With LDA, we obtain for a sheet of CdTeMoO6 an ionization potential of 8.33 eV. With PET-OMat-S (machine-learned potential), we obtain for tetragonal Sr2HfNbO6 (space group No. 123) (ε_[001] = +0.75%, uniaxial) an energy difference ΔE with respect to the unstrained lattice of 0.674 meV/atom and a uniaxial normal stress (compression negative) of 2.118 GPa.